DFT results

* triclinic Li₂AgTaSeS₃ [P1, triclinic]: r2SCAN meta-GGA (remark: doubtful: it includes the strain energy of another functional's geometry) energy relative to the Cm ordering with 100% unlike pairs 219.6 meV per atom
* Y2TiMoCSi2 [P1]: MACE-MPA-0 (machine-learned potential) energy relative to the Cm ordering with 100% unlike pairs 6.844 meV per atom
* monoclinic ordered Rb₂Zn₀.₅Cd₀.₅Ge₀.₅Sn₀.₅ [Cm, monoclinic], Cm ordering, 50% unlike pairs: B1WC (remark: doubtful: it includes the strain energy of another functional's geometry) energy relative to the Cm ordering with 100% unlike pairs 2.963 meV per atom
* triclinic Si₄CSn₂Ge [P1, triclinic], Cm ordering, 67% unlike pairs: HSE06 hybrid DFT (remark: doubtful: it includes the strain energy of another functional's geometry) energy relative to the Cm ordering with 100% unlike pairs -0.479 meV per atom
* CsIBr [C2/m], C2/m order with 100% unlike pairs: MS-B86bl (remark: doubtful: it includes the strain energy of another functional's geometry) energy relative to the Cm ordering with 100% unlike pairs -8.855 meV per atom
* Ag2ZnSnS3Te [Cm], Cm order with 67% unlike pairs: r2SCAN meta-GGA energy relative to the Cm ordering with 100% unlike pairs 23.67 meV per atom